crystal, space group, case, functional, remark, result
CaCo₆As₄, P6̄m2, "Ir substituting for Co (Ir_Co) (11-fold site), 1 in 18", HSE06, doubtful: it includes the strain energy of another functional's geometry, substitution energy -0.89 eV
1T-silicon ditelluride, -, "Ni substituting for Si (Ni_Si), 1 in 9", r2SCAN+rVV10, doubtful, lattice constant c 6.725 Å
Ga₃Al₂N₄P, Cm, "Hg substituting for Al (Hg_Al) (site 1 of 2), 1 in 6", PBEsol, -, substitution energy 4.45 eV
Cu₂NiAsS₄, I4̄2m, "Cd substituting for Ni (Cd_Ni), 1 in 4", PBEsol, -, lattice constant a 5.288 Å; lattice constant c 10.32 Å; mean distance from the doped site to its 4 nearest neighbours 2.501 Å; change in volume per atom 3.475 %
Ta₄MoCr, P4/mmm, "neutral Ta-on-Mo antisite defect (Ta_Mo), 24-atom cell, from the pure elements", PBEsol, -, formation energy 0.71 eV
SrSnSeTe, Pmm2, "neutral Sn-on-Te antisite defect (Sn_Te), 32-atom cell", r2SCAN+rVV10, "doubtful: the moment doesn't fit the electron count, so bands are partly filled on this k-mesh", net spin moment of the cell 1 μB; largest spin moment on one atom 0.407 μB
rock-salt CaO, Fm-3m, "K substituting for Ca, 1 in 16", PBEsol, "doubtful: the moment doesn't fit the electron count, so bands are partly filled on this k-mesh", net spin moment of the cell 0.779 μB; largest spin moment on one atom 0.091 μB
ZrCoC, P6̄2m, -, PBEsol, -, magnetic moment 0.21 μB/atom